Calculated properties

Compound  Space group  System  Functional  E_ad of Cl using r²SCAN [eV]
Cu2Al  Cmcm  (001) surface, slab: large  r2SCAN  -0.91